Co3Mn2O6(OH)4 [Cm] was studied in r2SCAN+rVV10, where its max. atomic moment equals 3.20 μB, its magnetization equals 0.00 T and its energy of the lowest non-ferromagnetic order relative to the ferromagnetic state equals -47 meV per magnetic atom.

Cs₄NiO₅ [P-1, #2] was studied in r2SCAN+U (remark: the magnetic order is undecided), where its max. atomic moment equals 0.83 μB, its magnetization equals 0.05 T and its energy of the lowest non-ferromagnetic order relative to the ferromagnetic state equals 0.0 meV per magnetic atom.

Within r2SCAN, TaBe₂ [P6₃/mmc, #194] is found to have a max. atomic moment of 0.08 μB, a magnetization of 0.04 T, an abs(P(E_F)) of 47 % and an energy of the lowest non-ferromagnetic order relative to the ferromagnetic state of 1 meV per magnetic atom.

Ba3MnRu2O9 [P-3m1] was studied in r2SCAN+U, where its max. atomic moment equals 4.10 μB and its magnetization equals 0.00 T.

Within r2SCAN, U₅ZrC₃ [P3m1, #156] (remark: the magnetic order is undecided) is found to have a max. atomic moment of 0.42 μB, a magnetization of 0.00 T, an abs(P(E_F)) of 0.0 % and an energy of the lowest non-ferromagnetic order relative to the ferromagnetic state of -0.8 meV per magnetic atom.

Ba₄Ni₃O₉ [P-6m2, #187] was studied in r2SCAN+U, where its max. atomic moment equals 1.65 μB, its magnetization equals 0.00 T and its energy of the lowest non-ferromagnetic order relative to the ferromagnetic state equals -1 meV per magnetic atom.

Within PBE+U, Ba₄FeO₅ [Cmcm, #63] is found to have a max. atomic moment of 3.29 μB, a magnetization of 0.00 T and an energy of the lowest non-ferromagnetic order relative to the ferromagnetic state of -66 meV per magnetic atom.

RbCrF₃ [P-62m, #189] was studied in r2SCAN+U, where its max. atomic moment equals 2.83 μB, its magnetization equals 0.00 T and its energy of the lowest non-ferromagnetic order relative to the ferromagnetic state equals -103.2 meV per magnetic atom.

NbMnBe [Imma, #74] was studied in r2SCAN, where its max. atomic moment equals 2.73 μB, its magnetization equals 0.00 T, its abs(P(E_F)) equals 0.0 % and its energy of the lowest non-ferromagnetic order relative to the ferromagnetic state equals -259 meV per magnetic atom.

CuCrHfSe4 [Imma] was studied in r2SCAN, where its max. atomic moment equals 2.95 μB, its magnetization equals 0.00 T and its energy of the lowest non-ferromagnetic order relative to the ferromagnetic state equals -10 meV per magnetic atom.

Within r2SCAN+U, K₃CrBr₅F [Pm, #6] is found to have a max. atomic moment of 2.54 μB, a magnetization of 0.00 T and an energy of the lowest non-ferromagnetic order relative to the ferromagnetic state of -11 meV per magnetic atom.

Within r2SCAN+rVV10, NaCrF3 perovskite [P-1] is found to have a max. atomic moment of 3.07 μB, a magnetization of 0.00 T and an energy of the lowest non-ferromagnetic order relative to the ferromagnetic state of -1 meV per magnetic atom.